Calculated properties

According to PET-OMAD-S (machine-learned potential), the hexagonal SrAgCu (11-20) surface (#187) (film 8.9 angstroms in thickness) has a surface energy of 0.8 J/m².